According to rev-vdW-DF2, the dissociation of adsorbed CHCHCHCHC into adsorbed CHCHCHC and adsorbed CH on the Ru/Si-terminated (110) surface of CsCl-type RuSi has a C-C distance in the transition state (breaking bond) of 1.98 Å, a magnitude of the transition state's imaginary frequency (rigid slab) of 256 cm-1, a net Bader charge on the adsorbate in the transition state of -2.01 e and a zero-point correction to the forward barrier of -0.08 eV.
At the rev-vdW-DF2 level, scission of surface-bound CH3C(C)CH into surface-bound CH3CCH and a carbon adatom on the Al/Sc termination of Al3Sc(111) shows a C-C distance in the transition state (breaking bond) of 2.02 Å, a magnitude of the transition state's imaginary frequency (rigid slab) of 258 cm-1, a net Bader charge on the adsorbate in the transition state of -4.14 e and a zero-point correction to the forward barrier of -0.05 eV.
At the rev-vdW-DF2 level, splitting of CHC(O)CF(O)O* into co-products CHCO* and OCFO* on the (111) face of copper shows a C-C distance in the transition state (breaking bond) of 1.89 Å, a magnitude of the transition state's imaginary frequency (rigid slab) of 550 cm-1, a net Bader charge on the adsorbate in the transition state of -1.68 e and a zero-point correction to the forward barrier of -0.05 eV.
At the rev-vdW-DF2 level, the fragmentation of a C6 chain adsorbed on Ir(211) into surface-bound CCCCC and an adsorbed carbon monomer (chain-C6: a chain of bare carbon atoms) (remark: a much lower path may exist) shows a C-C distance in the transition state (breaking bond) of 1.77 Å, a magnitude of the transition state's imaginary frequency (rigid slab) of 323 cm-1, a net Bader charge on the adsorbate in the transition state of -1.19 e and a zero-point correction to the forward barrier of -0.05 eV.
At the rev-vdW-DF2 level, CCHCHCHCHC* → CHCHCHC* + CHC* on Si-terminated Mo3Si(110) shows a C-C distance in the transition state (breaking bond) of 2.51 Å, a magnitude of the transition state's imaginary frequency (rigid slab) of 216 cm-1, a net Bader charge on the adsorbate in the transition state of -2.92 e and a zero-point correction to the forward barrier of -0.10 eV.
According to rev-vdW-DF2, the decomposition of surface-bound C2H4 to 2 surface-bound CH2 fragments on the Mo(111) facet has a C-C distance in the transition state (breaking bond) of 2.16 Å, a magnitude of the transition state's imaginary frequency (rigid slab) of 384 cm-1, a net Bader charge on the adsorbate in the transition state of -1.15 e and a zero-point correction to the forward barrier of -0.12 eV.
According to rev-vdW-DF2, the reaction C2* → 2 C* on Si-terminated NiSi2(111) (remark: the surface itself rearranges; a much lower path may exist) has a C-C distance in the transition state (breaking bond) of 2.25 Å, a magnitude of the transition state's imaginary frequency (rigid slab) of 105 cm-1, a net Bader charge on the adsorbate in the transition state of -3.56 e and a zero-point correction to the forward barrier of -0.06 eV.
At the rev-vdW-DF2 level, the reaction hfac* → CHC(CF3)O* + CF3CO* on Ru(0001) (hfac: hexafluoroacetylacetonate) shows a C-C distance in the transition state (breaking bond) of 1.85 Å, a magnitude of the transition state's imaginary frequency (rigid slab) of 342 cm-1, a net Bader charge on the adsorbate in the transition state of -1.31 e and a zero-point correction to the forward barrier of -0.09 eV.